Simulation summary

[r2SCAN+rVV10] a free-standing (101) film of 3 cation layers cut from tetragonal (P42/nmc) HfO2, indexed on a 3.6 × 3.6 × 5.2 Å cell, with 4 H2O taken up on each face per 45 Å² cell (remark: not checked against measurements; it may have no barrier to the lower form; sensitive to the arrangement of H; only metastable): magnitude of the difference between its faces' vacuum levels = 0.00 eV, change in ionisation energy from the bare film (from the bulk band edge, mean of both faces) = -1.96 eV
[r2SCAN on r2SCAN+rVV10 geometries] isolated slab with 8 metal-atom layers built from bulk P21/c ZrO₂ in the (011) orientation, with 3 NH3 taken up on each face per 38 Å² cell (remark: not checked against measurements; sensitive to the arrangement of H): magnitude of the difference between its faces' vacuum levels = 0.00 eV
[LDA on r2SCAN+rVV10 geometries] isolated slab with 6 metal-atom layers built from bulk P21/c Hf₀.₅Zr₀.₅O₂ in the (001) orientation, Hf and Zr in alternate planes, with 2 × (O replaced by NH) on each face per 27 Å² cell (remark: not checked against measurements; sensitive to the arrangement of H): magnitude of the difference between its faces' vacuum levels = 0.39 eV
[r2SCAN on r2SCAN+rVV10 geometries] freestanding (110)-oriented cubic fluorite CeO₂ (Fm-3m) film 8 cation layers thick, with 2 HF taken up on each face per 42 Å² cell (remark: not checked against measurements; sensitive to the arrangement of H): magnitude of the difference between its faces' vacuum levels = 1.90 eV
[PBEsol on r2SCAN+rVV10 geometries] free-standing (112)-oriented anatase TiO₂ film (I41/amd, 6 cation layers thick), with 3 H2O taken up on each face per 29 Å² cell (remark: not checked against measurements; some molecules are loosely bound and turn easily; sensitive to the arrangement of H): magnitude of the difference between its faces' vacuum levels = 0.01 eV